{"formula": "tetragonal Rb2TeI6", "sg": "P4/mnc", "xc": "HSE06", "calculated Eg (direct) [eV]": 2.32}
{"formula": "chalcopyrite AgFeSe₂", "sg": "I-42d, No. 122", "xc": "r2SCAN+rVV10", "calculated bandgap [eV]": 0.7, "expt.": "band gap = 0.23 eV (chalcopyrite)"}
{"formula": "Cs2SiP2", "sg": "Ibam", "xc": "HSE06", "calculated bandgap [eV]": 2.0}
{"formula": "hexagonal lithium antimonide", "sg": "P6₃/mmc, No. 194", "xc": "r2SCAN", "electronic contribution to the dielectric constant": 7.16, "wavenumber of the lowest optical phonon at the Γ point [cm⁻¹]": 58, "highest Γ-point phonon frequency including LO–TO splitting [cm⁻¹]": 426, "average frequency of the IR-active modes [cm⁻¹]": 215}